Simulation summary

When TiSb2(312) surface (I4/mcm) is calculated with r2SCAN, the WF is 4.54 eV.
We ran r2SCAN on the (010) surface of FeIrO4 (Cmmm) and found that its WF is 6.64 eV.
We ran r2SCAN on Zr4SiAs(211) surface (P4/mcc) and found that its WF is 3.93 eV.
We ran r2SCAN on TiSn2(010) surface (Fddd) and found that its WF is 4.02 eV.
When ZrTaOs(001) surface (P4/nmm) is calculated with r2SCAN, the WF is 4.33 eV.
When the (010) surface of TiNbSn (Cmcm) is calculated with r2SCAN, the WF is 3.86 eV.
We ran r2SCAN on Sc6Cu2O(010) surface (P21/c) and found that its WF is 2.73 eV.
When TaNi6Ga(113) surface (P4/mmm) (no spin) is calculated with PBEsol, the WF is 4.84 eV.